Within r2SCAN+D4, AuSBr (space group P21/c) is found to have a magnetic moment per atom of 0.00 μB per atom.

Within hybrid DFT (HSE06), WCs2O4 (space group R3m) is found to have a magnetic moment per atom of 0.00 μB per atom.

EuNaPO4 (space group C2/m) was studied in DFT (r2SCAN) (remark: the magnetic order is undecided), where its magnetic moment per atom equals 1.00 μB per atom.

PbF4 (space group I4122) was studied in DFT (PBE), where its magnetic moment per atom equals 0.00 μB per atom.

AuBr (space group Cmme) was studied in r2SCAN+rVV10, where its magnetic moment per atom equals 0.00 μB per atom.

Within DFT (r2SCAN), CoFe3As (space group R3m) is found to have a magnetic moment per atom of 1.91 μB per atom.

Within r2SCAN+U, VKO3 (space group Pbcm) is found to have a magnetic moment per atom of 0.00 μB per atom.

Within DFT (r2SCAN), Ta2BTe2 (space group R-3m) is found to have a magnetic moment per atom of 0.00 μB per atom.